crystal & case & theory & remark & electron affinity [eV] \\
\hline
WSTe & atomically thin sheet, 180°-twisted bilayer, S-on-Te stacking & PBE+D3(BJ) & doubtful & 3.0 \\
WS2 & atomically thin sheet, bilayer, 0° twist, S atop S & PBEsol0 & - & 3.4 \\
InTe & atomically thin sheet, bilayer, one layer rotated by 180°, Te at the hollow site & optB86b-vdW & - & 4.2 \\
SnS2 & atomically thin sheet, 2L, θ = 180°, S atop S & LDA & - & 5.5 \\
MoTe2 & atomically thin sheet, 2L, θ = 180°, Te atop Te & rev-vdW-DF2 & - & 4.0 \\
CdCl2 & atomically thin sheet, 180°-twisted bilayer, Cl-on-Cd stacking & LDA & - & 4.3 \\
BiSbSe2Te & atomically thin sheet, bilayer, 0° twist, Se atop Se & rVV10 & - & 5.0 \\
InGaS2 & sheet, two layers, turned 180°, S over a hollow & PBE+D3 & doubtful & 4.3 \\
MoSe2 & atomically thin sheet & HSE06@PBE & - & 3.3 \\
Bi2S3 & sheet, two layers, turned 180°, S over Bi & r2SCAN+D3(BJ) & - & 5.2 \\
PtO2 & atomically thin sheet, two monolayers stacked with a 180° twist, oxygen above deeper-lying oxygen & vdW-DF-C09 & doubtful & 5.6 \\
InSe & atomically thin sheet, bilayer, 0° twist, Se atop Se & PBE+D3(BJ) & - & 4.5 \\
Bi2SeTe2 & sheet, two layers, parallel, Te over Se & HSE06 & - & 4.5 \\
CoBr2 & atomically thin sheet, parallel-stacked bilayer with Br directly above non-interfacial Br & vdW-DF2 & - & 5.9 \\
WSSe & sheet & HSE06 & doubtful & 3.1 \\
WSeTe & atomically thin sheet, 180°-twisted bilayer, Te-on-Se stacking & optB86b-vdW & doubtful & 4.6 \\
ZrSeTe & sheet & PBE+D3(BJ) & doubtful & 5.2 \\
Ga2SeS & atomically thin sheet, 180°-twisted bilayer, Se-on-Ga stacking & LDA & doubtful & 4.3 \\